Simulation summary

We ran r2SCAN on ordered GaSb0.5As0.5 (R3m) (2 + 2 superlattice) and found that its atomic volume is 25.8 Å³/atom.